A self-localized electron in CdSO₄·H₂O in P2₁/c, No. 14 was studied in r2SCAN, where its polaron stabilization energy equals 0.25 eV, its level position below the CBM equals 1.88 eV and its lattice deformation energy equals 1.63 eV.

A neutral missing carbon atom (V_C) in Nb₃AlC₂ in P6₃/mmc, No. 194 (at the C-rich extreme) was studied in r2SCAN, where its ΔE_f without atomic relaxation equals 1.64 eV and its total magnetic moment change ΔM equals 0.0 μ_B.

Within r2SCAN with HSE06 band edges, a lanthanum substitutional on calcium (La_Ca) in perovskite CaSnO₃ (at the chemical potential limit most favorable to the defect) (remark: further charges may be stable) is found to have an E_form (E_F at midgap) of -1.00 eV.

The lithium self-interstitial (Liᵢ) in LiAsSe₂ in Cc, No. 9 (at the chemical potential limit most favorable to the defect) was studied in r2SCAN with HSE06 band edges, where its formation energy at the VBM for charge state +1 equals -0.10 eV and its formation energy at the VBM for charge state 0 equals 1.17 eV.

Within r2SCAN, an isolated Fe impurity in Mn₂Al₃ in P4₁32, No. 213 (remark: it replaces Mn; with a chemical potential of -0.49 eV for the replaced atom) is found to have a solution energy referenced to the solute's elemental chemical potential of -0.25 eV.

A nitrogen substitutional on sulfur (N_S) in K₂Au₂SnS₄ in P1̄, No. 2 (2i site, fractional coordinates 0.28, 0.41, 0.78, growth regime where this defect forms most readily) was studied in r2SCAN+rVV10 with HSE06 band edges, where its formation energy at the VBM for charge state +1 equals 3.23 eV, its formation energy at the VBM for charge state 0 equals 3.50 eV and its formation energy at the VBM for charge state -1 equals 5.00 eV.

Within r2SCAN+rVV10, the (001) surface of La5AuSe4 in Immm (ending in half a plane of LaAu over LaSe) is found to have an outward relaxation of surface La atoms relative to the slab center of -0.23 Å and an outward relaxation of surface Au atoms relative to the slab center of -0.20 Å.

Within r2SCAN, the (101) surface of Hf₂GaSb₃ in P4̄m2, No. 115 (half a plane of Sb termination above Sb and Ga) is found to have an electron work function of 4.68 eV.

Hydrogen in an interstitial position (Hᵢ) in Pb₃ZrTi₂O₉ in Pmm2, No. 25 (at the chemical potential limit most favorable to the defect) was studied in r2SCAN with HSE06 band edges, where its E_form (E_F at midgap) equals 0.52 eV.

A carbon substitutional on arsenic (C_As) in GeSi₂As₃ in C2/m, No. 12 (on the 4i (0.33, 0, 0.33) site) was studied in r2SCAN+rVV10 with HSE06 band edges, where its acceptor ionization energy (1-/0) equals 0.26 eV and its acceptor level (1-/0) below E_c equals 0.99 eV.

Interstitial Te in Sn3TeSe8 in R-3m was studied in r2SCAN+rVV10 with HSE06 band edges (remark: further charges may be stable), where its double donor level (1+/2+) above E_v equals 0.26 eV, its double donor level (1+/2+) below E_c equals 0.05 eV, its donor level (0/1+) above E_v equals 0.29 eV and its donor ionization energy (0/1+) equals 0.01 eV.

Within r2SCAN, a neutral missing zinc atom (V_Zn) in ScPdZn in Cmcm, No. 63 (at the Zn-rich extreme) is found to have an E_f of 1.55 eV.